Computed values

r2SCAN+rVV10 on rescaled rev-vdW-DF2 geometries run on Ge in place of one Ti atom 0.4 Å below the Si/Ti-terminated TiSi(210) surface, axes b < c < a (remark: the same calculation in rev-vdW-DF2 missed its lab check on pure metals) finished: E_sub (Ge replacing Ti, solid Ge and Ti as references) = 2.33 eV, E_seg (vs. equivalent site 5.1 Å deep, negative when this site is preferred) = -2.22 eV